* CsLiNaNiO$_2$ in I$\bar{4}$m2: PET-OMat-S (machine-learned potential) atomic volume 17 Å³/atom
* S$_8$Ta$_2$VZr in P2/m: HSE06+D3(BJ) (remark: doubtful: it includes the strain energy of another functional's geometry) ΔE$_f$ -1.4 eV/atom
* AlMoNiTa in F$\bar{4}$3m, +0.75% [001] uniaxial strain: r2SCAN atomic volume 15 Å³/atom
* AlFePb in I4mm: r2SCAN+SOC magnetic moment per atom 0.8 μ_B/atom